First-principles data

We ran r²SCAN on Cd3Se2S (space group F222) and found that its mass per unit volume is 5.265 g/cm^3, its nearest-neighbor distance averaged over all atoms is 2.607 Å and its average distance from S to its 4 nearest neighbors is 2.565 Å.